Computed values

When Ca2BN2 (C2/m) is calculated with r²SCAN, the formation energy is -1.2 eV per atom.

We ran HSE06 on Rb2PdI2Br4 (I4/mmm) and found that its calculated electronic band gap is 1.1 eV.

When Be3(BO3)F3 (Cmc21) is calculated with r²SCAN, the formation energy is -3.1 eV per atom.

When OsOCl3 (P42/mnm) is calculated with r2SCAN+rVV10, the average volume per atom is 21 A^3/atom.

We ran r2SCAN+rVV10 on CsOH (Cmc21) and found that its average volume per atom is 18 A^3/atom.

We ran PBE on CsZnGaF6 (Imma) and found that its net spin moment is 0.0 μ_B/atom.

When HfZrO2S2 (R-3m) (start: r²SCAN) is calculated with GW (G0W0 from r2SCAN), the calculated electronic band gap is 2.0 eV.

When Li5CuO3 (Immm) is calculated with r²SCAN, the net spin moment is 0.0 μ_B/atom.

We ran PBE on Pd9As (C2/m) and found that its density ρ is 11.12 g/cm^3, its energy relative to competing phases is 4 meV atom⁻¹, its atomisation energy per atom is 3.79 eV per atom and its density of states at the Fermi level is 1.34 per eV per atom.

When LiLu3O5 (Cmcm) is calculated with HSE06, the average volume per atom is 12 A^3/atom.

When Li4SbS2Br3 (C2/m) is calculated with HSE06, the calculated electronic band gap is 2.4 eV.

When rubidium trichlorostannate (P213) is calculated with r²SCAN, the net spin moment is 0.0 μ_B/atom.